Simulation summary

Within r²SCAN shifted to the HSE06 gap, Zr2Lu2O7 (C2/m) is found to have a static index of refraction (electronic only) of 1.87, an electronic dielectric constant of 3.49, a real refractive index (589 nm) of 1.90, a double refraction at long wavelengths of 0.029, a refractive-index anisotropy at 589 nm of 0.030 and an Abbe value of 44. Within r2SCAN meta-GGA, Sn6MgLa (P4/mmm) is found to have a product of resistivity and electron mean free path along the least favourable axis of 14.4 ×10⁻¹⁶ Ω m². In3Ru2Sc3 (P-62m) was studied in r2SCAN meta-GGA, where its average volume per atom equals 20 Å3/atom. Within r2SCAN meta-GGA, CaAu9Bi2 (P63/mmc) is found to have a closest Au–Au contact distance of 2.78 Å, a Ca–Au nearest-neighbor distance of 3.23 Å and an Au–Bi nearest-neighbor distance of 3.27 Å. Within r²SCAN+rVV10 shifted to the HSE06 gap, CrSbS4 (C2/m) is found to have a refractive index nearly perpendicular to (100) at a wavelength of 589 nm of 2.90, a refractive index along the b axis at 589 nm of 3.58 and a RI at 589 nm (8° from the c axis) of 4.41. Within r2SCAN meta-GGA, Zn2Mg6Y (P4/mmm) is found to have a plasma frequency of 5.87 eV, an rms Fermi velocity ⟨v_F²⟩^(1/2) of 7.27 ×10⁵ m/s, a product of resistivity and mean free path of 11.4 ×10⁻¹⁶ Ω m², a minimum plasma frequency of 5.04 eV, a largest principal plasma frequency of 6.25 eV and a ρλ along the most favorable axis of 10.3 ×10⁻¹⁶ Ω m². Within r2SCAN meta-GGA, Co7NiSi16 (Fm-3m) is found to have a plasma frequency of 5.73 eV, an rms Fermi velocity ⟨v_F²⟩^(1/2) of 7.56 ×10⁵ m/s and a product of resistivity and mean free path of 11.8 ×10⁻¹⁶ Ω m². Within r²SCAN+rVV10, Bi2AsTe (R-3m) is found to have a Bi–As nearest-neighbor distance of 2.99 Å and a Bi–Te nearest-neighbor distance of 3.22 Å. Within r²SCAN+U+rVV10 shifted to the HSE06 gap, CoRb3Cl5 (I4/mcm) is found to have a photon energy at which the direct absorption coefficient reaches 1 μm⁻¹ of 4.72 eV, a calculated absorption edge offset above Eg of 0.05 eV, a photon energy at which the direct absorption coefficient reaches 10 μm⁻¹ of 4.88 eV, an α at 589 nm (direct transitions only) of 0.00 per μm and an ideal solar conversion efficiency of a 0.5 micron thick PV cell without phonon-assisted absorption of 0.0 %. AgPdMg4 (P4/mmm) was studied in r2SCAN meta-GGA, where its interband ε2 at 0.5 eV equals 50, its interband ε2 at 0.75 eV equals 52, its interband ε2 at 1 eV equals 25, its interband ε2 at 1.25 eV equals 13, its interband ε2 at 1.5 eV equals 10 and its interband ε2 at 2 eV equals 19. Within r²SCAN+rVV10 shifted to the HSE06 gap, CdC10N2H8I2 (Cmmm) is found to have an index of refraction along a at a wavelength of 589 nm of 2.10, a refractive index along the b axis at 589 nm of 2.07 and a refractive index along the c axis at 589 nm of 1.78. Y3RuPt2 (P4/mmm) was studied in r2SCAN meta-GGA, where its stiffness matrix element C11 equals 198 GPa, its stiffness matrix element C12 equals 73.7 GPa, its stiffness matrix element C13 equals 92.0 GPa, its stiffness matrix element C33 equals 178 GPa, its stiffness matrix element C44 equals 42.6 GPa and its stiffness matrix element C66 equals 40.9 GPa.